1. Mg2AgSn in P4/mmm, (100) surface, ending in half a plane of Mg over AgSn: r2SCAN outward relaxation of surface Mg atoms relative to the slab center -0.22 Å